Q: What does LDA give for N substituting for O (3-fold site) in Rb2Al2As2O7 (Imm2) (14.3% N)?
A: The total spin magnetic moment of the cell is 1 μB.

Q: What does B3LYP give for an In dopant on a Si site (In_Si) in willemite-II Si₃N₄ (I4̄3d, No. 220) (1 in every 12 substituted)?
A: The calculated electronic gap between occupied and empty levels is 0.000 eV.

Q: What does PBE give for a free-standing 2D crystal of MgSnI₄Br₂?
A: The ionization potential is 6.58 eV.

Q: What does PET-OMat-S (machine-learned potential) give for the (101̄0) facet of ZrS (P6₃/mmc, No. 194) (5.8 Å thick layer)?
A: The E_surf is 0.95 J/m².

Q: What does LDA give for ordered Sc₀.₇₅Al₀.₂₅N (P4̄3m, No. 215)?
A: The calculated max. energy gap near EF is 2.501 eV and the calculated electronic gap between occupied and empty levels is 2.501 eV.

Q: What does r2SCAN+D4 give for Cd₃MgZn₂O₆ (P31m, No. 157)?
A: The calculated smallest direct gap is 0.768 eV.

Q: What does SevenNet-l3i5 (machine-learned potential) give for N substituting for O (site 1 of 2) in LuIn2GaO6 (R3) (1 in 24)?
A: The substitution energy is 4.45 eV.

Task: estimate the AM05 result for the (001) facet of tetragonal GeO₂ (7.2 Å thick layer).
Answer: ionization potential 6.93 eV

Task: estimate the r2SCAN result for the (001) facet of Zn₂C (P4₂/mnm, No. 136) (6.6 Å thick layer).
Answer: DOS within ~0.2 eV of EF 0.196 states/eV per atom

Task: estimate the PBEsol result for the (111) surface of alpha-Sn (Fd-3m) (18.8 Å film, hydrogen-capped).
Answer: E_surf with the bulk solid and H₂ molecules as reference states 0.389 J/m²

Q: What does PBEsol give for the (11-20) surface of In4GaAs5 (R3m) (6.4 Å film)?
A: The electron affinity is 4.60 eV.

Task: estimate the SevenNet-l3i5 (machine-learned potential) result for ordered Mg₀.₂₅Zn₀.₇₅O (P3m1, No. 156).
Answer: cell volume per atom 12.4 Å3/atom

Task: estimate the LDA result for the (001) facet of ScZn₂ (I4₁/amd, No. 141) (17.7 Å thick layer).
Answer: E_vac − EF 3.64 eV

Task: estimate the PBE result for the (010) facet of orthorhombic Mo₂C (12.1 Å thick layer).
Answer: E_surf 2.98 J/m²

Q: What does r2SCAN give for the (010) facet of ordered Si₀.₅Ge₀.₅ (Amm2, No. 38) (H-terminated 13.9 Å slab)?
A: The electron affinity is 3.48 eV.

Task: estimate the PET-OMat-S (machine-learned potential) result for Ag₂NiSn (Pmn2₁, No. 31).
Answer: wavenumber of the lowest-lying optical phonon at the Brillouin zone centre (negative if imaginary) 56.88 cm-1